## amorphous InGaZnO4 with a low mass density of 4.75 g cm⁻³, O atom (neighbours Ga at 1.82 Å (which has 4 O), Zn at 1.94 Å (4 O), In at 2.04 Å (4 O)), quenched sample no. 2, free of defects, convolved with a 1 eV broadening function, energies calibrated on the observed peak of ZnO
LAK with a full core hole on r2SCAN geometries results
remark: not checked against measurements; a learned potential made the glass
O K-edge XAS peak cross-section (1st of 2 peaks): 1.11 Mb
oxygen K-edge photoabsorption cross section at peak 2 of 2: 0.48 Mb

## amorphous indium gallium zinc oxide with an atomic ratio of In:Ga:Zn = 1:2:1, O atom (neighbours Ga at 1.89 Å (which has 4 O), Zn at 1.97 Å (4 O), Zn at 2.06 Å (4 O), In at 2.15 Å (5 O)), quenched sample no. 2, free of defects, convolved with a 1 eV broadening function, energies calibrated on the observed peak of ZnO
r2SCAN with a full core hole results
remark: not checked against measurements; a learned potential made the glass
O K-edge XAS peak cross-section (1st of 2 peaks): 1.09 Mb
oxygen K-edge photoabsorption cross section at peak 2 of 2: 1.05 Mb